Computed values

* ordered Hg$_{17.5}$Cd$_{0.5}$O$_{19}$ (space group P1): HSE06 hybrid DFT calculated energy gap 2.5 eV
* CrZn$_{3}$O$_{6}$ (space group P-42$_{1}$m): r²SCAN+rVV10 calculated direct gap E$_{g}$^dir 2.15 eV
* SnS$_{2}$ (tin(IV) sulfide) (space group Pnma), (001) surface: r²SCAN+rVV10 specific surface energy 0.2 J/m^2
* KGaP2 (space group P212121): HSE06 hybrid DFT net magnetization 0.0 μ_B/atom
* Pb$_{2}$Zr$_{3}$B$_{4}$ (space group P-6m2): r2SCAN meta-GGA weighted surface energy γ̄ (Wulff shape) 0.63 J/m^2, fractional area of the dominant set of symmetry-equivalent faces on the Wulff polyhedron 76 %, equilibrium crystal shape (ECS) flatness 5.56, degree of elongation of the equilibrium particle shape 1, E$_{form}$ (5 nm NP) -0.590 eV atom⁻¹
* Ca$_{4}$Ga$_{6}$O$_{14}$(111) surface (space group Fmm2): r2SCAN meta-GGA (remark: may be polar) specific surface energy 1.2 J/m^2
* PaCa$_{2}$N$_{3}$ (space group Cmcm): HSE06 hybrid DFT calculated direct gap E$_{g}$^dir 1.85 eV, calculated band-gap energy (incl. SOC) 1.71 eV
* Al$_{16}$Co$_{7}$Ti$_{6}$(111) surface (space group Fm-3m): r2SCAN meta-GGA specific surface energy 2.0 J/m^2
* PdPtGa (space group Pnma): r2SCAN meta-GGA mean atomic volume 15 A^3/atom
* Be$_{3}$ReWSi (space group P6$_{3}$mc): r2SCAN meta-GGA B$_{0}$ 249 GPa
* BeCuAgSiTe$_{4}$ (space group I-4): HSE06+D3 net magnetization 0.0 μ_B/atom
* ZrHfO$_{2}$S$_{2}$ (space group P2$_{1}$), P substituting for S: r²SCAN, against HSE06's band edges donor ionisation energy (E$_{C}$ − E$_{D}$) 2.49 eV, acceptor CTL w.r.t. VBM 1.24 eV, photon energy ħω_max at the maximum of the defect emission band 1.94 eV, classical capture barrier 2.05 eV